Relaxed structures from a DFT study of Zn on Al's site in Al2SbAs (P-4m2)

They can include metastable forms and reference structures, such as a clean host or a free molecule. Learned potentials proposed many of the starting structures, and made any amorphous part.

A periodic cell (Al23As12Sb12Zn, charge -1), relaxed in r2SCAN+rVV10 with forces of up to 0.12 eV/Å left:
48
Lattice="-4.1789 -8.3578 -5.9181 4.1789 -8.3578 5.9181 -8.3578 4.1789 5.9181" pbc="T T T"
As -2.098 -10.435 -2.961
As -6.263 -6.265 -2.979
Al -2.06 -12.523 -1.596
Al -6.278 -8.324 -1.616
Al -2.075 -8.329 -1.618
Al -6.286 -4.204 -1.615
Al -2.076 -4.211 -1.619
Sb -0.004 -16.668 0.021
Sb -0.001 -12.581 0.019
Sb -8.355 -8.36 0.011
Sb -4.174 -8.358 -0.011
Sb 0.002 -8.358 0.009
Sb -8.365 -4.166 0.002
Sb -4.175 -4.178 -0.015
Sb -0.001 -4.176 0.01
Zn -0.002 -14.623 1.606
Al 0.001 -10.474 1.565
Al -4.184 -10.448 1.59
Al -8.366 -6.257 1.596
Al -4.181 -6.265 1.584
Al 0.008 -6.268 1.599
Al -8.373 -2.089 1.62
Al -4.17 -2.09 1.586
Al 0.001 -2.058 1.566
As -10.456 -2.09 2.939
As -6.267 -10.451 2.965
As -2.087 -10.456 2.95
As 2.08 -10.464 2.954
As -6.265 -6.265 2.954
As -2.09 -6.268 2.957
As 2.088 -6.275 2.974
As -6.256 -2.089 2.954
As -2.082 -2.079 2.957
Al -6.299 -12.551 4.33
Al -6.297 -8.351 4.327
Al -2.089 -8.367 4.313
Al 2.117 -8.38 4.327
Al -6.27 -4.176 4.317
Al -2.084 -4.171 4.315
Al -6.269 -0.002 4.322
Sb -4.181 -8.368 5.912
Sb 0.007 -8.353 5.913
Sb -4.176 -4.179 5.921
Sb 0.011 -4.186 5.915
Al -4.188 -6.28 7.512
Al 0.01 -6.272 7.534
Al -4.184 -2.091 7.527
As -2.096 -6.276 8.871

A periodic cell (Al23As12Sb12Zn, charge +1), relaxed in r2SCAN+rVV10 with forces of up to 0.11 eV/Å left:
48
Lattice="-4.1789 -8.3578 -5.9181 4.1789 -8.3578 5.9181 -8.3578 4.1789 5.9181" pbc="T T T"
As -6.286 -6.265 -2.965
Al -2.12 -12.547 -1.627
Al -6.284 -8.328 -1.596
Al -2.095 -8.328 -1.596
Al -6.286 -4.21 -1.591
Al -2.095 -4.198 -1.594
Sb -8.363 -8.354 0.011
Sb -4.183 -8.35 -0.012
Sb -8.366 -4.164 0.012
Sb -4.183 -4.182 -0.008
Al -4.165 -10.447 1.58
Al -8.358 -6.262 1.601
Al -4.178 -6.265 1.593
Al -0.011 -6.27 1.621
Al -8.351 -2.085 1.623
Al -4.175 -2.088 1.59
Zn 0.001 -14.629 1.749
Al -0.006 -10.529 1.652
Al -0.004 -2.008 1.652
As -6.256 -10.45 2.926
As -2.099 -10.469 2.97
As -6.269 -6.267 2.95
As -2.096 -6.272 2.959
As -10.44 -6.243 2.962
As -10.429 -2.084 2.952
As -6.258 -2.085 2.96
As -2.099 -2.069 2.966
Al -6.245 -12.529 4.292
Al -6.244 -8.37 4.288
Al -2.081 -8.365 4.314
Al 2.06 -8.366 4.295
Al -6.251 -4.18 4.304
Al -2.083 -4.172 4.31
Al -6.251 0.009 4.309
Sb -8.361 -12.443 5.854
Sb -8.361 -8.448 5.852
Sb -4.175 -8.371 5.909
Sb 0 -8.352 5.915
Sb -8.35 -4.23 5.903
Sb -4.173 -4.182 5.909
Sb -0.002 -4.187 5.91
Sb -8.35 0.045 5.907
Al -4.177 -6.274 7.505
Al 0.001 -6.271 7.528
Al -4.178 -2.093 7.512
As -6.257 -6.297 8.871
As -2.1 -6.269 8.865
As -6.275 -2.101 8.85

A periodic cell (Al23As12Sb12Zn, atomic moments summing to 0.5 μB), relaxed in r2SCAN+rVV10 with forces of up to 0.10 eV/Å left:
48
Lattice="-4.1789 -8.3578 -5.9181 4.1789 -8.3578 5.9181 -8.3578 4.1789 5.9181" pbc="T T T"
As -2.088 -10.429 -2.957
As -6.276 -6.265 -2.971
Al -2.097 -12.536 -1.612
Al -6.282 -8.325 -1.603
Al -2.087 -8.329 -1.605
Al -6.286 -4.207 -1.6
Al -2.087 -4.204 -1.605
Sb -8.359 -8.358 0.013
Sb -4.18 -8.352 -0.01
Sb -8.365 -4.165 0.009
Sb -4.18 -4.179 -0.01
Al -0.005 -10.506 1.619
Al -4.174 -10.446 1.578
Al -8.361 -6.26 1.593
Al -4.178 -6.264 1.584
Al -0.004 -6.269 1.614
Al -8.362 -2.087 1.618
Al -4.173 -2.09 1.586
Al -0.001 -2.034 1.618
Zn -0.001 -14.628 1.686
As -6.259 -10.451 2.943
As -6.265 -6.265 2.949
As -10.44 -2.087 2.948
As -2.096 -10.464 2.962
As -2.094 -6.27 2.96
As 2.084 -6.276 2.952
As -6.257 -2.087 2.957
As -2.091 -2.073 2.963
Al -6.264 -12.539 4.305
Al -6.26 -8.36 4.301
Al -2.086 -8.366 4.316
Al 2.082 -8.37 4.308
Al -6.26 -4.178 4.31
Al -2.084 -4.171 4.315
Al -6.258 0.004 4.314
Sb -8.358 -12.467 5.889
Sb -8.356 -8.427 5.884
Sb -4.176 -8.369 5.914
Sb 0.002 -8.353 5.917
Sb -8.354 -4.208 5.916
Sb -4.175 -4.179 5.917
Sb 0.002 -4.188 5.916
Sb -8.354 0.024 5.917
Al -4.184 -6.275 7.504
Al 0.005 -6.272 7.528
Al -4.181 -2.091 7.515
As -6.267 -6.291 8.874
As -2.099 -6.272 8.865

A periodic cell (Al47As24Sb24Zn, charge +1), relaxed in r2SCAN+rVV10:
96
Lattice="0 8.3578 11.8363 8.3578 -12.5367 0 8.3578 12.5367 0" pbc="T T T"
Sb 4.172 -4.176 0.015
Sb 8.351 -4.225 0.018
Sb 12.529 -4.175 0.013
Sb 4.173 0.01 0.009
Sb 8.352 -0.008 0.015
Sb 12.528 0.006 0.005
Sb 4.17 4.17 0.005
Sb 8.351 4.191 0.002
Sb 12.531 4.167 0.005
Sb 8.351 8.414 0.012
Al 8.356 -6.35 1.63
Al 4.174 -2.081 1.605
Al 8.355 -2.113 1.632
Al 12.537 -2.081 1.606
Al 4.169 2.09 1.626
Al 8.356 2.092 1.627
Al 12.543 2.087 1.624
Al 4.174 6.26 1.601
Al 8.355 6.29 1.618
Al 12.536 6.257 1.598
Al 8.354 10.527 1.631
Zn 8.357 -10.448 1.726
As 6.261 -6.292 2.969
As 10.446 -6.291 2.97
As 6.257 -2.095 2.974
As 10.449 -2.097 2.973
As 2.099 2.095 2.968
As 6.267 2.092 2.968
As 10.442 2.088 2.967
As 14.611 2.09 2.966
As 6.263 6.275 2.964
As 10.444 6.272 2.964
As 6.262 10.47 2.974
As 10.443 10.472 2.973
Al 6.26 -4.195 4.329
Al 10.442 -4.193 4.332
Al 2.096 0.03 4.34
Al 6.263 0 4.334
Al 10.443 0 4.335
Al 14.608 0.03 4.34
Al 14.607 4.15 4.339
Al 2.103 4.153 4.345
Al 6.266 4.179 4.332
Al 10.442 4.177 4.331
Al 6.267 8.364 4.329
Al 10.436 8.364 4.325
Sb 8.349 -4.188 5.921
Sb 4.175 0.002 5.931
Sb 8.352 0.003 5.924
Sb 12.526 -0.004 5.933
Sb 4.185 4.186 5.939
Sb 8.353 4.184 5.924
Sb 12.522 4.179 5.936
Sb 4.177 8.358 5.918
Sb 8.35 8.364 5.927
Sb 12.521 8.359 5.915
Sb 8.351 12.553 5.923
Sb 8.352 16.708 5.918
Al 8.357 -6.277 7.53
Al 8.355 -2.092 7.526
Al 4.181 2.086 7.536
Al 8.355 2.089 7.534
Al 12.531 2.087 7.535
Al 4.189 6.275 7.535
Al 8.356 6.265 7.536
Al 12.523 6.272 7.529
Al 4.18 10.444 7.527
Al 12.529 10.442 7.522
Al 8.356 10.457 7.531
Al 8.356 14.634 7.542
As 6.257 -2.096 8.871
As 10.448 -2.096 8.874
As 6.266 2.093 8.891
As 10.442 2.09 8.889
As 2.09 6.269 8.881
As 6.271 6.27 8.898
As 10.438 6.266 8.895
As 14.617 6.266 8.877
As 6.268 10.447 8.888
As 10.44 10.447 8.887
As 6.263 14.632 8.893
As 10.446 14.634 8.895
Al 6.263 -0.014 10.246
Al 10.438 -0.013 10.248
Al 14.622 8.358 10.248
Al 2.088 4.189 10.255
Al 6.263 4.172 10.26
Al 10.441 4.169 10.258
Al 14.617 4.189 10.255
Al 2.082 8.362 10.252
Al 6.263 8.359 10.259
Al 10.442 8.355 10.255
Al 6.257 12.539 10.252
Al 10.448 12.537 10.25
Sb 8.349 -4.092 11.827
Sb 8.349 -0.083 11.825

A periodic cell (Al47As24Sb24Zn, atomic moments summing to 0.5 μB), relaxed in r2SCAN+rVV10:
96
Lattice="0 8.3578 11.8363 8.3578 -12.5367 0 8.3578 12.5367 0" pbc="T T T"
Sb 8.352 -12.466 -0.001
Sb 4.173 -4.177 0.009
Sb 8.353 -4.205 0.013
Sb 12.53 -4.176 0.009
Sb 4.173 0.008 0.005
Sb 8.354 -0.003 0.009
Sb 12.534 0.005 0.003
Sb 4.171 4.17 0.003
Sb 8.353 4.187 0.001
Sb 12.535 4.168 0.003
Sb 8.352 8.394 0.008
Al 8.358 -6.327 1.604
Al 4.175 -2.082 1.597
Al 8.357 -2.102 1.615
Al 12.54 -2.083 1.598
Al 4.168 2.089 1.619
Al 8.358 2.093 1.614
Al 12.548 2.087 1.618
Al 4.175 6.261 1.594
Al 8.357 6.283 1.606
Al 12.54 6.26 1.592
Al 8.357 10.508 1.606
Zn 8.358 -10.44 1.679
As 6.267 -6.286 2.964
As 10.445 -6.286 2.965
As 6.262 -2.094 2.969
As 10.449 -2.095 2.968
As 2.097 2.092 2.96
As 6.269 2.089 2.963
As 10.443 2.087 2.963
As 14.616 2.089 2.959
As 6.265 6.272 2.961
As 10.447 6.27 2.961
As 6.267 10.465 2.967
As 10.444 10.466 2.967
Al 6.264 -4.192 4.324
Al 10.444 -4.191 4.326
Al 2.097 0.03 4.327
Al 6.263 0.001 4.33
Al 10.445 0 4.33
Al 14.611 0.03 4.327
Al 14.611 4.15 4.325
Al 2.1 4.151 4.328
Al 6.266 4.177 4.327
Al 10.444 4.176 4.326
Al 6.268 8.365 4.322
Al 10.44 8.364 4.32
Sb 8.352 -4.183 5.921
Sb 4.175 -0.001 5.93
Sb 8.353 0 5.923
Sb 12.53 -0.004 5.931
Sb 4.181 4.184 5.93
Sb 8.354 4.183 5.922
Sb 12.527 4.179 5.929
Sb 16.711 4.174 5.912
Sb 4.178 8.358 5.918
Sb 8.353 8.362 5.923
Sb 12.526 8.358 5.917
Sb 8.353 12.547 5.916
Al 8.358 -6.278 7.516
Al 8.357 -2.092 7.522
Al 4.181 2.089 7.521
Al 8.358 2.09 7.522
Al 12.535 2.089 7.521
Al 4.186 6.27 7.521
Al 8.358 6.268 7.524
Al 12.53 6.268 7.518
Al 4.177 10.445 7.52
Al 12.538 10.444 7.518
Al 8.358 10.457 7.517
Al 8.358 14.631 7.522
As 6.263 -2.095 8.878
As 10.448 -2.095 8.879
As 6.266 2.092 8.883
As 10.447 2.091 8.882
As 2.091 6.267 8.877
As 6.271 6.269 8.889
As 10.442 6.268 8.888
As 14.621 6.265 8.875
As 6.269 10.447 8.882
As 10.444 10.447 8.882
As 6.267 14.629 8.886
As 10.446 14.63 8.886
Al 6.274 -0.005 10.246
Al 10.435 -0.004 10.246
Al 2.088 4.184 10.247
Al 10.443 4.173 10.249
Al 14.619 4.184 10.247
Al 2.075 8.355 10.25
Al 10.446 8.357 10.25
Al 14.633 8.353 10.248
Al 6.258 12.538 10.247
Al 10.45 12.537 10.246
Al 6.264 4.174 10.251
Al 6.263 8.359 10.251
Sb 8.354 -0.063 11.83

A periodic cell (Al47As24Sb24Zn, charge -1), relaxed in r2SCAN+rVV10:
96
Lattice="0 8.3578 11.8363 8.3578 -12.5367 0 8.3578 12.5367 0" pbc="T T T"
Sb 8.357 -12.501 0.017
Sb 8.356 -8.404 0.016
Sb 4.179 -4.178 0.003
Sb 12.536 -4.179 0.003
Sb 4.172 0.007 0.003
Sb 8.359 0.006 0
Sb 12.547 0.005 0.003
Sb 4.169 4.17 0.001
Sb 12.548 4.17 0.002
Zn 8.358 -10.454 1.613
Al 8.358 -6.293 1.559
Al 4.176 -2.084 1.597
Al 8.358 -2.085 1.596
Al 12.541 -2.086 1.597
Al 4.165 2.09 1.621
Al 8.358 2.093 1.604
Al 12.55 2.089 1.621
Al 4.172 6.263 1.594
Al 8.357 6.267 1.592
Al 12.543 6.264 1.594
Al 8.358 10.469 1.565
As 2.093 2.09 2.95
As 14.622 2.091 2.948
As 6.277 -6.279 2.952
As 10.439 -6.278 2.953
As 6.269 -2.09 2.962
As 10.447 -2.09 2.961
As 6.273 2.09 2.961
As 10.441 2.09 2.961
As 6.268 6.273 2.956
As 10.447 6.272 2.956
As 6.275 10.461 2.955
As 10.441 10.459 2.954
Al 6.268 -4.19 4.314
Al 10.448 -4.189 4.315
Al 2.103 0.03 4.307
Al 6.269 0.001 4.327
Al 10.447 0.001 4.326
Al 14.612 0.032 4.308
Al 2.104 4.151 4.306
Al 6.269 4.181 4.319
Al 10.445 4.181 4.32
Al 14.612 4.152 4.306
Al 6.266 8.37 4.312
Al 10.449 8.37 4.313
Sb 8.359 -8.362 5.895
Sb 8.359 -4.177 5.913
Sb 4.181 -0.005 5.925
Sb 8.358 -0.002 5.922
Sb 12.535 -0.005 5.924
Sb 4.185 4.178 5.919
Sb 8.358 4.182 5.918
Sb 12.531 4.177 5.919
Sb 4.18 8.36 5.918
Sb 8.358 8.363 5.912
Sb 12.537 8.361 5.918
Sb 8.359 12.541 5.898
Al 8.357 -6.277 7.502
Al 8.357 -2.091 7.523
Al 4.181 2.09 7.515
Al 8.358 2.093 7.515
Al 12.535 2.089 7.515
Al 4.178 6.266 7.514
Al 8.358 6.274 7.513
Al 12.536 6.266 7.513
Al 4.165 10.447 7.525
Al 12.551 10.448 7.525
Al 8.358 10.459 7.506
Al 8.358 14.628 7.501
As 6.274 -2.093 8.892
As 10.441 -2.092 8.892
As 6.268 2.098 8.876
As 10.448 2.096 8.877
As 2.088 6.266 8.873
As 6.269 6.274 8.877
As 10.446 6.275 8.877
As 14.626 6.263 8.872
As 6.268 10.448 8.875
As 10.447 10.449 8.875
As 6.271 14.627 8.875
As 10.444 14.626 8.875
Al 2.091 4.179 10.239
Al 6.267 4.184 10.241
Al 10.447 4.183 10.241
Al 14.624 4.178 10.24
Al 6.262 8.361 10.245
Al 10.454 8.362 10.246
Al 6.258 12.539 10.242
Al 10.456 12.538 10.243
Al 6.295 0.01 10.251
Al 10.418 0.009 10.254
Al 2.061 8.347 10.256
Al 14.653 8.344 10.255
Sb 8.358 4.185 11.834
Sb 8.357 12.534 11.831
Sb 8.359 16.712 11.834

A periodic cell (Al23As12Sb12Zn, charge +1), relaxed in HSE06 with forces of up to 0.12 eV/Å left:
48
Lattice="-4.1789 -8.3578 -5.9181 4.1789 -8.3578 5.9181 -8.3578 4.1789 5.9181" pbc="T T T"
Zn -4.18 -6.271 -4.139
As -6.312 -6.265 -2.943
Al -2.146 -12.552 -1.63
Al -6.288 -8.331 -1.58
Al -2.104 -8.335 -1.584
Al -6.289 -4.205 -1.576
Al -2.105 -4.193 -1.581
Sb -8.366 -8.354 0.015
Sb -4.188 -8.352 -0.005
Sb -8.366 -4.164 0.02
Sb -4.188 -4.182 0.001
Al -4.167 -10.446 1.567
Al -8.354 -6.262 1.586
Al -4.179 -6.268 1.582
Al -0.017 -6.269 1.627
Al -8.344 -2.084 1.612
Al -4.178 -2.089 1.581
Al -0.008 -10.525 1.675
Al -0.008 -2.012 1.675
As -6.257 -10.451 2.917
As -6.269 -6.266 2.946
As -2.108 -10.469 2.974
As -2.102 -6.271 2.961
As -10.43 -6.244 2.964
As -10.402 -2.084 2.973
As -6.256 -2.087 2.962
As -2.108 -2.069 2.974
Al -6.217 -12.528 4.278
Al -6.211 -8.372 4.274
Al -2.083 -8.363 4.318
Al 2.034 -8.36 4.291
Al -6.237 -4.182 4.303
Al -2.084 -4.175 4.318
Al -6.239 0.008 4.308
Sb -8.356 -12.453 5.819
Sb -8.353 -8.435 5.812
Sb -4.168 -8.371 5.915
Sb -0.01 -8.353 5.921
Sb -8.345 -4.235 5.892
Sb -4.171 -4.182 5.91
Sb -0.009 -4.186 5.916
Sb -8.347 0.051 5.896
Al -4.173 -6.273 7.489
Al -0.004 -6.268 7.518
Al -4.176 -2.094 7.492
As -6.271 -2.1 8.843
As -6.246 -6.297 8.873
As -2.102 -6.272 8.863

A periodic cell (Al23As12Sb12Zn, charge -1), relaxed in HSE06:
48
Lattice="-4.1789 -8.3578 -5.9181 4.1789 -8.3578 5.9181 -8.3578 4.1789 5.9181" pbc="T T T"
As -2.095 -10.434 -2.96
As -6.281 -6.268 -2.964
Al -2.067 -12.52 -1.592
Al -6.283 -8.33 -1.606
Al -2.073 -8.331 -1.607
Al -6.289 -4.203 -1.607
Al -2.073 -4.208 -1.609
Sb -0.003 -16.693 0.004
Sb -0.001 -12.559 0.001
Sb -8.357 -8.361 0.014
Sb -4.179 -8.355 -0.012
Sb 0.006 -8.357 0.008
Sb -8.365 -4.165 0.004
Sb -4.179 -4.177 -0.018
Sb 0.004 -4.179 0.01
Zn -0.003 -14.624 1.602
Al -0.002 -10.47 1.562
Al -4.183 -10.447 1.583
Al -8.365 -6.256 1.59
Al -4.179 -6.263 1.576
Al 0.007 -6.268 1.594
Al -8.368 -2.088 1.616
Al -4.17 -2.09 1.581
Al 0.003 -2.066 1.564
As -6.265 -10.451 2.963
As -2.09 -10.455 2.953
As 2.079 -10.464 2.954
As -6.263 -6.264 2.951
As -2.09 -6.268 2.958
As 2.088 -6.271 2.971
As -10.439 -2.091 2.954
As -6.254 -2.089 2.957
As -2.083 -2.081 2.956
Al -6.293 -12.551 4.333
Al -2.089 -8.366 4.319
Al 2.113 -8.379 4.326
Al -6.292 -8.35 4.328
Al -6.267 -4.177 4.322
Al -2.082 -4.171 4.319
Al -6.267 -0.001 4.326
Sb -4.181 -8.368 5.912
Sb 0.005 -8.354 5.912
Sb -4.173 -4.181 5.92
Sb 0.006 -4.187 5.917
Al -4.191 -6.28 7.507
Al 0.005 -6.272 7.528
Al -4.183 -2.092 7.521
As -2.098 -6.276 8.87

A periodic cell (Al23As12Sb12Zn, net moment 1 μB), relaxed in HSE06 with forces of up to 0.17 eV/Å left:
48
Lattice="-4.1789 -8.3578 -5.9181 4.1789 -8.3578 5.9181 -8.3578 4.1789 5.9181" pbc="T T T"
As -2.083 -10.424 -2.95
As -6.3 -6.278 -2.947
Al -2.105 -12.539 -1.619
Al -6.287 -8.334 -1.582
Al -2.079 -8.331 -1.588
Al -6.292 -4.207 -1.591
Al -2.082 -4.196 -1.591
Sb -8.368 -8.353 0.016
Sb -4.177 -8.356 -0.006
Sb -8.361 -4.165 0.018
Sb -4.183 -4.177 -0.012
Al -4.17 -10.454 1.568
Al -0.007 -10.501 1.605
Al -8.36 -6.258 1.588
Al -4.18 -6.262 1.576
Al -0.009 -6.266 1.602
Al -8.353 -2.083 1.606
Al -4.173 -2.087 1.578
Al -0.002 -2.027 1.636
Zn 0.003 -14.585 1.727
As -6.255 -10.451 2.934
As -6.264 -6.263 2.949
As -2.097 -10.469 2.959
As -2.098 -6.268 2.958
As -10.407 -2.089 2.974
As -6.254 -2.084 2.957
As -2.095 -2.073 2.971
Al -6.242 -12.537 4.297
Al -6.252 -8.361 4.297
Al -2.077 -8.368 4.312
Al 2.066 -8.371 4.294
Al -6.258 -4.176 4.311
Al -2.083 -4.176 4.321
Al -6.254 0.009 4.314
Sb -8.357 -8.426 5.861
Sb -4.17 -8.372 5.904
Sb 0.002 -8.352 5.917
Sb -8.346 -4.204 5.915
Sb -4.176 -4.18 5.915
Sb 0.007 -4.189 5.908
Sb -8.346 0.037 5.917
Al -4.181 -6.282 7.491
Al 0.007 -6.269 7.512
Al -4.179 -2.089 7.503
As -6.265 -6.297 8.863
As -2.092 -6.27 8.857
As -6.274 -2.097 8.859
Sb -4.189 -4.135 11.789

A periodic cell (Al23As12Sb12Zn, charge +1), relaxed in DD-RSH-CAM with forces of up to 0.11 eV/Å left:
48
Lattice="-4.1789 -8.3578 -5.9181 4.1789 -8.3578 5.9181 -8.3578 4.1789 5.9181" pbc="T T T"
Zn -4.18 -6.271 -4.137
As -6.327 -6.265 -2.935
Al -2.144 -12.549 -1.634
Al -6.292 -8.334 -1.579
Al -2.097 -8.336 -1.582
Al -6.293 -4.203 -1.575
Al -2.098 -4.192 -1.58
Sb -8.368 -8.355 0.018
Sb -4.187 -8.352 -0.008
Sb -8.369 -4.161 0.021
Sb -4.187 -4.181 -0.002
Al -4.165 -10.447 1.569
Al -8.355 -6.262 1.59
Al -4.177 -6.267 1.582
Al -0.017 -6.268 1.627
Al -8.337 -2.083 1.618
Al -4.175 -2.088 1.582
Al -0.009 -10.523 1.672
Al -0.008 -2.015 1.671
As -6.255 -10.451 2.918
As -6.267 -6.264 2.943
As -2.107 -10.468 2.975
As -2.101 -6.271 2.961
As -10.433 -6.242 2.963
As -10.388 -2.084 2.982
As -6.25 -2.087 2.963
As -2.106 -2.07 2.974
Al -6.219 -12.53 4.276
Al -6.214 -8.369 4.272
Al -2.083 -8.362 4.317
Al 2.035 -8.363 4.287
Al -6.239 -4.182 4.303
Al -2.084 -4.175 4.316
Al -6.241 0.008 4.308
Sb -8.355 -8.418 5.804
Sb -4.168 -8.372 5.913
Sb -0.008 -8.353 5.918
Sb -8.343 -4.233 5.895
Sb -4.171 -4.182 5.909
Sb -0.008 -4.186 5.913
Sb -8.345 0.048 5.899
Al -4.176 -6.273 7.491
Al -0.01 -6.269 7.519
Al -4.177 -2.095 7.497
As -6.273 -2.1 8.844
As -6.249 -6.299 8.872
As -2.106 -6.274 8.862
Sb -4.178 -4.112 11.728

A periodic cell (Al23As12Sb12Zn, charge -1), relaxed in DD-RSH-CAM:
48
Lattice="-4.1789 -8.3578 -5.9181 4.1789 -8.3578 5.9181 -8.3578 4.1789 5.9181" pbc="T T T"
As -2.096 -10.432 -2.962
As -6.297 -6.268 -2.954
Al -2.07 -12.518 -1.597
Al -6.287 -8.333 -1.603
Al -2.07 -8.333 -1.604
Al -6.292 -4.2 -1.604
Al -2.07 -4.206 -1.606
Sb -8.359 -8.362 0.017
Sb -4.179 -8.356 -0.012
Sb 0.008 -8.356 0.01
Sb -8.367 -4.164 0.006
Sb -4.179 -4.176 -0.019
Sb 0.006 -4.181 0.011
Zn -0.003 -14.624 1.61
Al -0.003 -10.467 1.563
Al -4.183 -10.447 1.584
Al -8.366 -6.256 1.591
Al -4.178 -6.262 1.576
Al 0.007 -6.268 1.597
Al -8.361 -2.087 1.617
Al -4.168 -2.089 1.581
Al 0.002 -2.068 1.564
As -6.261 -6.262 2.949
As -6.265 -10.451 2.963
As -2.09 -10.454 2.953
As 2.078 -10.466 2.953
As -2.091 -6.268 2.958
As 2.088 -6.271 2.972
As -10.423 -2.091 2.964
As -6.249 -2.089 2.958
As -2.083 -2.082 2.957
Al -6.291 -12.553 4.328
Al -2.089 -8.366 4.317
Al 2.11 -8.381 4.321
Al -6.289 -8.347 4.322
Al -6.266 -4.177 4.321
Al -2.083 -4.172 4.318
Al -6.266 -0.001 4.326
Sb -8.36 -12.525 5.911
Sb -8.359 -8.367 5.908
Sb -4.18 -8.368 5.911
Sb 0.005 -8.354 5.911
Sb -4.173 -4.18 5.92
Sb 0.005 -4.187 5.917
Al -4.192 -6.28 7.506
Al -0.002 -6.273 7.527
Al -4.183 -2.093 7.523
As -2.102 -6.278 8.87

A periodic cell (Al23As12Sb12Zn, net moment 1 μB), relaxed in DD-RSH-CAM with forces of up to 0.20 eV/Å left:
48
Lattice="-4.1789 -8.3578 -5.9181 4.1789 -8.3578 5.9181 -8.3578 4.1789 5.9181" pbc="T T T"
As -2.083 -10.421 -2.95
As -6.318 -6.278 -2.938
Al -2.107 -12.537 -1.624
Al -6.291 -8.336 -1.58
Al -2.075 -8.332 -1.587
Al -6.296 -4.205 -1.59
Al -2.078 -4.194 -1.589
Sb -8.37 -8.354 0.02
Sb -4.176 -8.355 -0.008
Sb -8.362 -4.162 0.021
Sb -4.182 -4.177 -0.014
Al -4.17 -10.453 1.567
Al -0.009 -10.501 1.607
Al -8.36 -6.258 1.59
Al -4.178 -6.261 1.575
Al -0.01 -6.267 1.604
Al -8.346 -2.082 1.61
Al -4.171 -2.088 1.578
Al -0.001 -2.027 1.637
Zn 0.002 -14.588 1.731
As -6.254 -10.45 2.933
As -6.262 -6.261 2.946
As -2.098 -10.469 2.959
As -2.098 -6.268 2.958
As -10.391 -2.088 2.983
As -6.248 -2.084 2.957
As -2.095 -2.073 2.971
Al -6.237 -12.538 4.293
Al -6.249 -8.358 4.292
Al -2.077 -8.368 4.31
Al 2.062 -8.373 4.289
Al -6.257 -4.176 4.309
Al -2.083 -4.177 4.32
Al -6.253 0.009 4.313
Sb -8.357 -8.411 5.849
Sb -4.17 -8.373 5.903
Sb 0.002 -8.353 5.916
Sb -8.344 -4.205 5.918
Sb -4.176 -4.18 5.915
Sb 0.007 -4.189 5.908
Sb -8.344 0.036 5.92
Al -4.183 -6.283 7.492
Al 0.001 -6.27 7.511
Al -4.181 -2.09 7.506
As -6.268 -6.299 8.861
As -2.094 -6.272 8.855
As -6.275 -2.097 8.86
Sb -4.192 -4.149 11.78
